Within rev-vdW-DF2//r2SCAN+rVV10, the ligand transfer O* + PCl3 → O-PCl2* + Cl*, which hands Cl to a top Si atom (originally bonded to 4 O) on a-SiO2 with free OH at 1.4 per nm² (simulation cell with a 1.45 nm² cross-section parallel to the surface) (remark: not checked against measurements; one patch of a glass that a learned potential made; the site is in a strained three-membered ring; the surface is metastable, as it has a lower form) is found to have a ΔE_ads before reaction (negative if bound) of -0.43 eV, a ΔE from the separated reactants to the product of -1.27 eV and a ΔE_rxn (separated reactants → product, most favourable site found) of -1.42 eV.
The etch step (*Si)GeCl3 + HCl(g) → *SiH + GeCl4(g) (HCl breaking the last Ge-Si back bond) on hydrogen-terminated silicon (111) with one Si-H bond per top-layer atom (computational cell spanning 1.15 nm² in the surface plane) was studied in HSE06-D3(BJ)//r2SCAN+rVV10 with a ωB97M-V cluster correction (remark: not checked against measurements), where its ΔE_ads prior to reaction (< 0 when bound) equals -0.23 eV, its E(separated products) − E(separated reactants) equals 0.32 eV, its reaction energy before product desorption (relative to isolated reactants) equals -0.07 eV and its desorption energy E_des of the volatile product equals 0.39 eV.
The reaction SiHCl3(g) → SiHCl2* + Cl* (dissociative adsorption) at the two atoms of one dimer (bare Si and bare Si) on hydrogen-covered Si0.5Ge0.5 (001) surface with 2×1 periodicity, apart from the reaction site, with in-plane lattice constrained to silicon (ε = −2.0%) (cell cross-section 2.36 nm² parallel to the surface) was studied in ωB97M-V//r2SCAN+rVV10 (remark: not checked against measurements; one random arrangement of the alloy), where its adsorption energy of the reactant before it reacts (negative values mean binding) equals -0.53 eV and its ΔE_rxn from the separated reactants to the product equals -2.58 eV.